Computed values

crystal & symmetry & theory & K$_{0}$ [GPa] \\
\hline
Au2 Ni3 Pd2 Pt1 & Fmm2 & MACE-MPA-0 (machine-learned potential) & 157 \\